Computed values

formula; space group; functional; remark; ΔH_mix relative to InAs (P3m1) and AlAs (P3m1) [meV/atom]
Al2InAs3; Cmc21; DFT (LDA); doubtful: it includes the strain energy of another functional's geometry; -1.804
Al5InAs6; P31m; PET-OMat-S (machine-learned potential); -; 4.086